Calculated properties

With derived from r²SCAN and from AFQMC on cohesion (with the RPA's size correction), we obtain for Rb2SiS3 (C2/m, monoclinic) a cohesive energy by AFQMC per volume of 0.1297 eV/Å³.